Calculated properties

We ran r2SCAN on Rh3Cu4 [I4/mmm] and found that its Rh 4d PDOS at EF (states/eV/Rh atom) is 1.42 and its Cu 3d PDOS at EF (states/eV/Cu atom) is 0.21.
We ran r2SCAN on the Sc-Mn-Co compound Sc3MnCo8 [R3m, No. 160] and found that its Sc 3d PDOS at EF (states/eV/Sc atom) is 0.44, its Mn 3d PDOS at EF (states/eV/Mn atom) is 0.30 and its Co 3d PDOS at EF (states/eV/Co atom) is 1.23.
We ran r2SCAN on the Mg-Pt-Cu compound Mg4PtCu2 [R-3m, No. 166] and found that its Pt 5d PDOS at EF (states/eV/Pt atom) is 0.14 and its Cu 3d PDOS at EF (states/eV/Cu atom) is 0.048.
We ran r2SCAN on Hf2Co2Ir2ZnAl [P-4m2] and found that its Hf 5d PDOS at EF (states/eV/Hf atom) is 0.30, its Co 3d PDOS at EF (states/eV/Co atom) is 0.23, its Ir 5d PDOS at EF (states/eV/Ir atom) is 0.18, its Zn 3d PDOS at EF (states/eV/Zn atom) is 0.010 and its Al 3p PDOS at EF (states/eV/Al atom) is 0.17.
We ran r2SCAN on the Au-Sn-Bi compound Au2Sn2Bi [P4/mbm, No. 127] and found that its Au 5d PDOS at EF (states/eV/Au atom) is 0.090, its Sn 5s PDOS at EF (states/eV/Sn atom) is 0.092, its Sn 5p PDOS at EF (states/eV/Sn atom) is 0.48, its Bi 6s PDOS at EF (states/eV/Bi atom) is 0.032 and its Bi 6p PDOS at EF (states/eV/Bi atom) is 0.50.
When the Ti-Ta-In compound Ti4Ta2In [C2/m, No. 12] is calculated with r2SCAN, the Ti 3d PDOS at EF (states/eV/Ti atom) is 0.94, the Ta 5d PDOS at EF (states/eV/Ta atom) is 0.85, the In 5s PDOS at EF (states/eV/In atom) is 0.026 and the In 5p PDOS at EF (states/eV/In atom) is 0.25.
We ran r2SCAN on ZrTaFe [Imma] and found that its Zr 4d PDOS at EF (states/eV/Zr atom) is 0.60, its Ta 5d PDOS at EF (states/eV/Ta atom) is 0.48 and its Fe 3d PDOS at EF (states/eV/Fe atom) is 0.43.
We ran r2SCAN on ScZr2B6 (scandium zirconium boride) [P6/mmm, No. 191] and found that its Sc 3d PDOS at EF (states/eV/Sc atom) is 0.36, its Zr 4d PDOS at EF (states/eV/Zr atom) is 0.35 and its B 2p PDOS at EF (states/eV/B atom) is 0.064.
When the La-Mg-Ag compound La2Mg3Ag9 [C222, No. 21] is calculated with r2SCAN, the La 5d PDOS at EF (states/eV/La atom) is 1.21, the La 4f PDOS at EF (states/eV/La atom) is 0.14 and the Ag 4d PDOS at EF (states/eV/Ag atom) is 0.032.
We ran r2SCAN on the V-Ir-Ga compound V2IrGa [Immm, No. 71] and found that its V 3d PDOS at EF (states/eV/V atom) is 0.58, its Ir 5d PDOS at EF (states/eV/Ir atom) is 0.33, its Ga 4s PDOS at EF (states/eV/Ga atom) is 0.027 and its Ga 4p PDOS at EF (states/eV/Ga atom) is 0.12.
When the Sc-Tl compound Sc2Tl [P63/mmc, No. 194] is calculated with r2SCAN, the Sc 3d PDOS at EF (states/eV/Sc atom) is 0.56, the Tl 6s PDOS at EF (states/eV/Tl atom) is 0.002 and the Tl 6p PDOS at EF (states/eV/Tl atom) is 0.079.
We ran r2SCAN on the Sr-Ni-Au-Ga compound SrNiAuGa2 [P4/nmm, No. 129] and found that its Sr 4d PDOS at EF (states/eV/Sr atom) is 0.35, its Ni 3d PDOS at EF (states/eV/Ni atom) is 0.59, its Au 5d PDOS at EF (states/eV/Au atom) is 0.11, its Ga 4s PDOS at EF (states/eV/Ga atom) is 0.052 and its Ga 4p PDOS at EF (states/eV/Ga atom) is 0.48.
We ran r2SCAN on the Pt-Au-Zn compound PtAu2Zn6 [Fmmm, No. 69] and found that its Pt 5d PDOS at EF (states/eV/Pt atom) is 0.14, its Au 5d PDOS at EF (states/eV/Au atom) is 0.039 and its Zn 3d PDOS at EF (states/eV/Zn atom) is 0.007.
We ran r2SCAN on the La-Ga-Al compound La3Ga2Al [P4/mmm, No. 123] and found that its La 5d PDOS at EF (states/eV/La atom) is 0.42, its La 4f PDOS at EF (states/eV/La atom) is 0.056, its Ga 4s PDOS at EF (states/eV/Ga atom) is 0.031, its Ga 4p PDOS at EF (states/eV/Ga atom) is 0.21 and its Al 3p PDOS at EF (states/eV/Al atom) is 0.17.
We ran r²SCAN+rVV10 on Hf4Bi3S (hafnium bismuth sulfide) [Pmmn, No. 59] and found that its Hf 5d PDOS at EF (states/eV/Hf atom) is 0.44, its Bi 6s PDOS at EF (states/eV/Bi atom) is 0.025, its Bi 6p PDOS at EF (states/eV/Bi atom) is 0.34 and its S 3p PDOS at EF (states/eV/S atom) is 0.10.
When SrMgNiGe2 (strontium magnesium nickel germanide) [I-4m2, No. 119] is calculated with r2SCAN, the Sr 4d PDOS at EF (states/eV/Sr atom) is 0.31, the Ni 3d PDOS at EF (states/eV/Ni atom) is 0.86, the Ge 4s PDOS at EF (states/eV/Ge atom) is 0.033 and the Ge 4p PDOS at EF (states/eV/Ge atom) is 0.43.